Computed values

crystal & space group & system & functional & remark & result & expt. \\
\hline
spinel Ga₂CdO₄ & Fd-3m & - & r2SCAN & - & crystallographic density Dx 6.57 g/cm^3; E_compound − E_competing phases -12 meV/atom; cohesive energy of the solid 4.45 eV/atom & density 6.62 g/cm³ (spinel, X-ray density) \\
MgZnTe2 & P3m1 & - & HSE06 & - & computed band gap Eg 2.3 eV & - \\
MgCdI4 & I-4 & (100) surface & r2SCAN & may be polar & surface energy per unit area 0.5 J m⁻² & - \\
CaTl₄O₃ & Cc & - & r2SCAN & - & heat of formation -1.1 eV/atom & - \\
Hf₆CO & P-31c & - & linear response in r2SCAN & - & electron-phonon mass enhancement parameter λ 0.15 & - \\
YTe₃Se & P4/nmm & - & r2SCAN & - & transport spin polarization (negative if minority spins dominate) 0.00 %; smallest unscreened plasma frequency for any polarisation direction 0.48 eV; max. eigenvalue of the ωp tensor 8.52 eV; product of bulk resistivity and electron mean free path 15.9 10⁻¹⁶ Ω m²; ρλ along the best axis 10.6 10⁻¹⁶ Ω m²; vF (rms) 14.42 10⁵ m/s & - \\
B1 ThSb & - & - & r2SCAN & - & computed band gap Eg 0.0 eV & - \\
Mg₄SiN₄ & P2₁/m & - & r2SCAN & - & cell volume per atom 11 Å³ per atom & - \\
Bi₂BaKO₆ & Fm-3m & - & r2SCAN+rVV10 & - & polarization contrast in reflectance at 555 nm 0 points & - \\
GaAuZr & F-43m & - & r2SCAN & - & bulk modulus K 129 GPa & - \\
PbRb₂Ge & C2 & - & r2SCAN+rVV10 & - & crystallographic density Dx 4.72 g/cm^3; E_compound − E_competing phases 23 meV/atom; cohesive energy of the solid 2.50 eV/atom & - \\
BiPa & Fm-3m & non-spin-polarized & r2SCAN & - & crystallographic density Dx 11.70 g/cm^3; cohesive energy of the solid 4.40 eV/atom; electronic density of states at the Fermi level N(EF) 1.199 per eV per atom & - \\
Mg8Cu8GaSn7 & F-43m & - & r2SCAN & - & cell volume per atom 19 Å³ per atom & - \\
NbSe₂ & P6₃/mmc & wavelength: 633, thickness: 10 & PBEsol, for the best-conducting or the mean polarisation & above a zero of ε1 at 0.89 eV that is too damped to count & lowest plasmon energy for the most conductive or the average polarisation 20.60 eV & - \\
Ti₄ScN₅ & Immm & - & isotropic Eliashberg theory in r2SCAN & - & isotropic Migdal–Eliashberg critical temperature 8.4 K & - \\
Ti₂NiO₅(023) surface & Cmcm & - & r2SCAN & - & surface energy per unit area 0.9 J m⁻² & - \\